Calculated properties

Within r²SCAN+D3(BJ), Zn8S5Te3 (P3m1, trigonal) is found to have an enthalpy of formation of -0.77 eV per atom. Within r²SCAN, Zr3WSe4Te4 (P3m1, trigonal) is found to have a calculated band gap of 0.00 eV. Within r²SCAN, In4PAs3 (Pm, monoclinic) is found to have an enthalpy of formation of -0.38 eV per atom. AlAgSiTe2Se2 (C2, monoclinic) was studied in TASK (remark: doubtful), where its effective mass of electrons equals 0.69 m0.